Calculated properties

| crystal | space group | case | theory | remark | result | measured |
|---|---|---|---|---|---|---|
| BaCO3 | Ama2, #40 | - | HSE06 | - | calculated largest energy gap near the Fermi level 5.944 eV; calculated occupied-unoccupied gap 5.944 eV | - |
| Cd2ZnS3 | Pmn21 | - | DD-r2SCANH | - | calculated largest energy gap near the Fermi level 2.861 eV; calculated occupied-unoccupied gap 2.861 eV | - |
| Al4GaNAs4 | Cm, #8 | Be substitutional on Al (site 1 of 4), 3.57% Be-doped | HSE06 | - | calculated largest energy gap near the Fermi level 1.030 eV; calculated occupied-unoccupied gap 0.000 eV | - |
| Cd7S4Se2Te | R3m, #160 | neutral S-on-Se antisite (site 2 of 2), 42-atom simulation cell | HSE06 | - | calculated largest energy gap near the Fermi level 0.616 eV; calculated occupied-unoccupied gap 0.616 eV | - |
| CaV2O5 | P21/m | Ba substituting for Ca, 1 in 4 | HSE06 | doubtful | calculated largest energy gap near the Fermi level 3.318 eV | - |
| cesium sodium mercury telluride (CsNaHgTe2) | I-4m2, #119 | neutral Te-on-Hg antisite, 45-atom simulation cell | DD-RSH-CAM | - | calculated largest energy gap near the Fermi level 1.489 eV; calculated occupied-unoccupied gap 1.489 eV | - |
| copper molybdenum oxide (CuMoO4) | Cmcm, #63 | neutral vacant Mo site, 36-atom simulation cell | HISS | - | calculated largest energy gap near the Fermi level 4.206 eV; calculated occupied-unoccupied gap 4.206 eV; total magnetic moment per cell 10 μ_B; largest on-site spin moment 0.957 μ_B | - |
| Cd6SSe2Te3 | P-4m2 | neutral S interstitial, 24-atom cell | PBEsol | - | calculated largest energy gap near the Fermi level 0.598 eV; calculated occupied-unoccupied gap 0.598 eV | - |
| Ga3Cu3SiSe8 | P-4, #81 | - | LDA | - | calculated largest energy gap near the Fermi level 0.709 eV; calculated occupied-unoccupied gap 0.709 eV | - |
| Al2CO | I-42d, #122 | N substitutional on O, on 1 of 8 sublattice sites | HSE06 | - | calculated largest energy gap near the Fermi level 2.817 eV; calculated occupied-unoccupied gap 0.000 eV | - |
| Ba2SiS4 | P2_1/m, #11 | neutral vacant Si site, 28-atom simulation cell | r2SCAN+D3(BJ)-ATM | - | calculated largest energy gap near the Fermi level 1.892 eV; calculated occupied-unoccupied gap 1.892 eV | - |
| mercury zinc sulfide (HgZnS2) | Pmc2_1, #26 | Cu substitutional on Zn, on 1 of 8 sublattice sites | r²SCAN | - | calculated largest energy gap near the Fermi level 0.824 eV; calculated occupied-unoccupied gap 0.000 eV | - |
| monoclinic double perovskite NbInSr2O6 | - | Ge substitutional on Nb, on 1 of 4 sublattice sites | HSE06 | - | calculated largest energy gap near the Fermi level 4.196 eV; calculated occupied-unoccupied gap 0.675 eV; total magnetic moment per cell 1 μ_B; largest on-site spin moment 0.237 μ_B | - |
| Ag3PSe4 | Pmn2_1, #31 | - | HSE06 | - | calculated largest energy gap near the Fermi level 1.411 eV; calculated occupied-unoccupied gap 1.411 eV | - |
| calcium vanadium nitride (Ca3VN3) | Cmcm, #63 | Co substitutional on vanadium, on 1 of 4 sublattice sites | HISS | - | calculated largest energy gap near the Fermi level 1.541 eV; calculated occupied-unoccupied gap 1.541 eV; total magnetic moment per cell 2 μ_B; largest on-site spin moment 1.841 μ_B | - |
| Al4CdP4Se | R3m, #160 | neutral vacant P site (site 3 of 4), 40-atom simulation cell | HSE06 | doubtful | calculated largest energy gap near the Fermi level 0.925 eV; total magnetic moment per cell 0.500 μ_B; largest on-site spin moment 0.039 μ_B | - |
| cubic Sc2O3 | Ia-3 | - | LDA | - | calculated largest energy gap near the Fermi level 3.745 eV; calculated occupied-unoccupied gap 3.745 eV | band gap 5.7 eV |
| hafnium titanium tin sulfide (Hf2TiSnS8) | P3m1, #156 | neutral vacant S site (site 8 of 8), 36-atom simulation cell | r2SCAN+D3(BJ) | doubtful: the moment doesn't fit the electron count, so bands are partly filled on this k-mesh | calculated largest energy gap near the Fermi level 0.308 eV; calculated occupied-unoccupied gap 0.000 eV | - |
| BiNiLaBaO6 | Cm, #8 | Mo substitutional on Bi, on 1 of 4 sublattice sites | LDA+U | doubtful: the moment doesn't fit the electron count, so bands are partly filled on this k-mesh | calculated largest energy gap near the Fermi level 0.486 eV; calculated occupied-unoccupied gap 0.000 eV | - |
| VS2N3Br2 | P-1 | - | LDA | - | calculated largest energy gap near the Fermi level 0.595 eV; calculated occupied-unoccupied gap 0.595 eV | - |
| KHS | Cmcm | Sb substituting for S, 1 in 8 | PBEsol+D3(BJ) | - | calculated largest energy gap near the Fermi level 1.747 eV; calculated occupied-unoccupied gap 0.084 eV | - |
| Al2In2PAs3 | P-4m2, #115 | Si substitutional on P, on 1 of 4 sublattice sites | HSE06 | - | calculated largest energy gap near the Fermi level 1.217 eV; calculated occupied-unoccupied gap 0.000 eV; largest on-site spin moment 0.144 μ_B | - |
| magnesium cadmium zinc telluride (MgCdZn8Te10) | P1, #1 | neutral vacant Te site (site 9 of 10), 40-atom simulation cell | HSE06 | - | calculated largest energy gap near the Fermi level 1.981 eV; calculated occupied-unoccupied gap 1.981 eV | - |
| NaHCN2 | Pbcm, #57 | - | r²SCAN | - | calculated largest energy gap near the Fermi level 4.686 eV; calculated occupied-unoccupied gap 4.686 eV | - |
| ZnAcPO | P4/nmm, #129 | S substitutional on P, on 1 of 8 sublattice sites | PBEsol | - | calculated largest energy gap near the Fermi level 0.356 eV; calculated occupied-unoccupied gap 0.000 eV | - |
| Pt2SSe3 | - | neutral vacant S site (site 1 of 2) in a sheet, 36-atom simulation cell | HSEsol | - | calculated largest energy gap near the Fermi level 0.734 eV; calculated occupied-unoccupied gap 0.734 eV | - |
| tetragonal SiS2 | - | - | DSH | - | calculated largest energy gap near the Fermi level 5.005 eV; calculated occupied-unoccupied gap 5.005 eV | - |
| Al2Te2BrI | Cm | P substituting for Te (site 1 of 2), 1 in 12 | PBEsol+D3(BJ) | - | calculated largest energy gap near the Fermi level 1.790 eV; calculated occupied-unoccupied gap 0.000 eV | - |
| GeSi4C4Sn | I-4, #82 | Bi substitutional on Ge, on 1 of 4 sublattice sites | HSE06 | - | calculated largest energy gap near the Fermi level 1.315 eV; calculated occupied-unoccupied gap 0.000 eV | - |
| Ca2Al2Se5 | P-3m1 | neutral Se interstitial, 36-atom cell | r2SCAN+D3(BJ) | - | calculated largest energy gap near the Fermi level 1.427 eV; calculated occupied-unoccupied gap 1.427 eV | - |
| Al2TeSe4 | I4/m, #87 | neutral Te-on-Se antisite, 28-atom simulation cell | PBEsol | - | calculated largest energy gap near the Fermi level 1.322 eV; calculated occupied-unoccupied gap 1.322 eV | - |
| potassium scandium chloride (K3ScCl6) | R-3, #148 | Y substitutional on Sc, on 1 of 4 sublattice sites | PBEsol | - | calculated largest energy gap near the Fermi level 4.213 eV; calculated occupied-unoccupied gap 4.213 eV | - |